Simulation summary

Q: What does HSE06 give for Bi replacing Ta in Cs2TaClBr5 (I4mm, no. 107) (site fraction 1/4)?
A: The density of states within about 0.4 eV of the Fermi energy is 0.381 states/eV per atom.

Q: What does r²SCAN give for the Mg-La-Y compound Mg9La16Y2 (Cm, no. 8) (widely separated impurity pair)?
A: The closest separation of the Y atom pair is 5.371 angstrom.

Task: estimate the vdW-DF2 result for a (11-20) slab of Pt-Au compound PtAu2 (P-3m1, no. 164) (7.1 Å slab).
Answer: density of states within about 0.2 eV of the Fermi energy 0.547 states/eV per atom

Task: estimate the HSE06 result for a neutral F vacancy (site 1 of 3) in a sheet of Ge2SnF8 (33-atom cell) (remark: doubtful).
Answer: electron affinity (EA) 4.65 eV

Q: What does PBEsol give for a (11-20) slab of HgZn4STe4 (R3m, no. 160) (4.3 Å slab)?
A: The ionisation energy is 5.45 eV.

Q: What does PET-OMat-S (machine-learned potential) give for YMnVSi2 (yttrium manganese vanadium silicide) (I-4m2, no. 119)?
A: The elastic modulus C11 is 159.0 GPa, the elastic modulus C12 is 108.0 GPa, the elastic modulus C13 is 95.37 GPa, the elastic modulus C33 is 226.1 GPa and the elastic modulus C44 is -44.07 GPa.

Task: estimate the SevenNet-l3i5 (machine-learned potential) result for ScGe3 (scandium germanide) (Cmcm, no. 63).
Answer: isotropic shear modulus μ (Hill approximation) 31.27 GPa, Young's modulus E in the Hill approximation 83.09 GPa, Poisson's ratio (Voigt–Reuss–Hill average) 0.329, polycrystalline longitudinal sound velocity 4.590 km s⁻¹, transverse acoustic velocity vT in polycrystalline form 2.318 km s⁻¹ and Debye temperature from elastic constants 291.2 K

Q: What does r²SCAN give for Hf substituting for V in V2MoSi (P42/mmc) (1 in 16)?
A: The energy of substitution is 1.05 eV.